TiAl (110) on a RbCl (100) substrate | r2SCAN+rVV10 (remark: this method failed a lab check: work of separation) | work of separation per unit area: 0.303 J m-2
HoS (100) on a LaCuOSe (102) substrate | r2SCAN+rVV10 (remark: this method failed a lab check: work of separation) | work of separation per unit area: 1.32 J m-2
PdTe2 (0001) on a NiS (02-21) substrate | r2SCAN+rVV10 | work of separation per unit area: 0.862 J m-2 | shortest film–substrate distance: 2.47 Å | contact potential difference Φ(PdTe2) − Φ(NiS): -0.456 eV
P63/mmc Hf(0001) on P63/mcm Ti5Si3(0001) | r2SCAN+rVV10 | work of separation per unit area: 3.68 J m-2 | shortest film–substrate distance: 2.59 Å | contact potential difference Φ(Hf) − Φ(Ti5Si3): 0.159 eV
F-43m AlP(110) on Pm-3m SrTiO3(110) | r2SCAN+rVV10 | work of separation per unit area: 1.73 J m-2 | shortest film–substrate distance: 1.83 Å | interface dipole barrier: 2.09 eV
ScAl3C3 (10-10) on a rhombohedral MoS2 (0001) substrate | r2SCAN+rVV10 | work of separation per unit area: 0.499 J m-2 | shortest film–substrate distance: 2.47 Å | interface dipole barrier: -0.670 eV
VH2 (111) on a TiC (100) substrate | r2SCAN+rVV10 | work of separation per unit area: 1.93 J m-2 | shortest film–substrate distance: 1.95 Å | contact potential difference Φ(VH2) − Φ(TiC): -0.0644 eV
K (110) on a cubic TaN (100) substrate, lattice match 2 | r2SCAN+rVV10 | work of separation per unit area: 0.567 J m-2 | shortest film–substrate distance: 2.82 Å | contact potential difference Φ(K) − Φ(TaN): -0.589 eV
PtS2 (0001) on a Li3TaO4 (001) substrate | r2SCAN+rVV10 | work of separation per unit area: 0.411 J m-2 | shortest film–substrate distance: 2.75 Å | interface dipole barrier: -0.107 eV
Pnnm RuSb2(010) on Fm-3m SrF2(110) | r2SCAN+rVV10 | work of separation per unit area: 0.289 J m-2 | shortest film–substrate distance: 2.87 Å | interface dipole barrier: 0.969 eV
LaOF (100) on a CuInS2 (110) substrate | r2SCAN+rVV10 | work of separation per unit area: 1.22 J m-2 | shortest film–substrate distance: 2.01 Å | interface dipole barrier: -2.67 eV
WS2 (0001) on a La2O2S (0001) substrate | r2SCAN+rVV10 | work of separation per unit area: 0.384 J m-2 | shortest film–substrate distance: 3.01 Å | interface dipole barrier: 0.196 eV
Pm-3m ThRh3(100) on Fm-3m Ir(100) | r2SCAN+rVV10 | work of separation per unit area: 4.86 J m-2 | shortest film–substrate distance: 2.51 Å | contact potential difference Φ(ThRh3) − Φ(Ir): -0.852 eV
WTe2 (001) on a TiC (100) substrate, lattice match 2 | r2SCAN+rVV10 | work of separation per unit area: 0.541 J m-2 | shortest film–substrate distance: 2.91 Å | contact potential difference Φ(WTe2) − Φ(TiC): 0.108 eV
Ru (0001)/ZrSiO4 (101) interface | r2SCAN+rVV10 (remark: this method failed a lab check: a work of adhesion's change between two substrates) | interface separation energy: 1.35 J m-2 | work of adhesion (capped at twice the metal surface energy): 1.35 J m-2 | θc: 126 °
TlSbTe2 (10-14) on a Ge (100) substrate | r2SCAN+rVV10 | work of separation per unit area: 1.04 J m-2 | shortest film–substrate distance: 2.65 Å | interface dipole barrier: -0.231 eV
Pca21 ZrO2(210) on C2/c LaNbO4(010) | r2SCAN+rVV10 | work of separation per unit area: 1.65 J m-2 | shortest film–substrate distance: 2.15 Å | interface dipole barrier: -0.00711 eV
FeAs2 (101) on a FeSe2 (101) substrate | r2SCAN+rVV10 | work of separation per unit area: 2.34 J m-2 | shortest film–substrate distance: 2.30 Å | interface dipole barrier: 0.186 eV
Fm-3m Pd(111) on Pnma TiSi(001) | r2SCAN+rVV10 | work of separation per unit area: 4.36 J m-2 | shortest film–substrate distance: 2.30 Å | contact potential difference Φ(Pd) − Φ(TiSi): 1.31 eV
P21/m MoTe2(001) on Fm-3m HfC(100) | r2SCAN+rVV10 | work of separation per unit area: 0.516 J m-2 | shortest film–substrate distance: 3.10 Å | contact potential difference Φ(MoTe2) − Φ(HfC): 0.435 eV
ZrGe2 (010) on an AgYTe2 (100) substrate | r2SCAN+rVV10 (remark: this method failed a lab check: work of separation) | work of separation per unit area: 1.25 J m-2
In (101) on a Be (0001) substrate | r2SCAN+rVV10 | work of separation per unit area: 1.44 J m-2 | shortest film–substrate distance: 2.57 Å | contact potential difference Φ(In) − Φ(Be): -1.40 eV
Zr3O (0001) on a LiTl (111) substrate | r2SCAN+rVV10 | work of separation per unit area: 2.31 J m-2 | shortest film–substrate distance: 2.94 Å | contact potential difference Φ(Zr3O) − Φ(LiTl): 0.547 eV
P63/mmc Sr(0001) on F-43m LuNiSb(110) | r2SCAN+rVV10 (remark: this method failed a lab check: work of separation) | work of separation per unit area: 1.45 J m-2
ThNi2 (0001) on a Ge (111) substrate | r2SCAN+rVV10 (remark: this method failed a lab check: work of separation) | work of separation per unit area: 3.09 J m-2
β-MoTe2 (001) on a Ba2ZnAs2 (010) substrate | r2SCAN+rVV10 (remark: this method failed a lab check: work of separation) | work of separation per unit area: 0.618 J m-2
Fm-3m NaI(110) on C2/m Sc2Si2O7(010) | r2SCAN+rVV10 | work of separation per unit area: 0.866 J m-2 | shortest film–substrate distance: 2.32 Å | interface dipole barrier: 1.11 eV
K2Se3 (110) on a CuGaS2 (101) substrate, lattice match 2 | r2SCAN+rVV10 | work of separation per unit area: 0.416 J m-2 | shortest film–substrate distance: 2.35 Å | interface dipole barrier: -1.39 eV
Ba2SnO4 (001) on a ZrSiO4 (110) substrate | r2SCAN+rVV10 | work of separation per unit area: 0.668 J m-2 | shortest film–substrate distance: 1.87 Å | interface dipole barrier: -3.00 eV
BeSe (110) on an orthorhombic perovskite BaTiO3 (100) substrate, lattice match 2 | r2SCAN+rVV10 | work of separation per unit area: 0.665 J m-2 | shortest film–substrate distance: 1.52 Å | interface dipole barrier: 1.01 eV
ZrTe (10-10) on a Mg2Sn (110) substrate | r2SCAN+rVV10 (remark: this method failed a lab check: work of separation) | work of separation per unit area: 0.368 J m-2
NiSi (111) on an Au (100) substrate, lattice match 4 | r2SCAN+rVV10 | work of separation per unit area: 2.75 J m-2 | shortest film–substrate distance: 2.48 Å | contact potential difference Φ(NiSi) − Φ(Au): -0.599 eV